Simulation summary

- hydroxylated m-ZrO2(-111) with 4.5 × 10¹⁴ bridging OH/cm², inhibitor layer of butanethiol (bound by BuSH + OH* → C4H9S* + H2O), 1.33 nm² surface unit cell: r2SCAN+rVV10 (remark: this method missed its lab check on layers' densities and losses) areal density at saturation (limit: no sites left, or further molecules bound more than 0.6 eV less strongly than the first) 3.0 molecules per nm²